1. [TeF(OH)3(H2O)] species in an aqueous medium, distorted square pyramidal, singlet: ωB97M-V/SMD//B3LYP-D4 with no outer waters Te charge in Knizia's intrinsic atomic orbital scheme 2.15 e, IAO charge on the F ligand -0.72 e, IAO fragment charge of coordinated H2O 0.06 e, IAO group charge averaged over the hydroxide ligands -0.50 e, intrinsic atomic orbital (IAO) charge of the most positive hydrogen 0.421 e
2. [TeOF4(OH)]- (solvent: water), octahedral, singlet: ωB97M-V/SMD//B3LYP-D4 with no outer waters Te charge in Knizia's intrinsic atomic orbital scheme 2.95 e, average IAO charge per F ligand -0.61 e, IAO-derived charge on the oxo (=O) ligand -1.07 e, OH ligand charge (IAO) -0.44 e, intrinsic atomic orbital (IAO) charge of the most positive hydrogen 0.425 e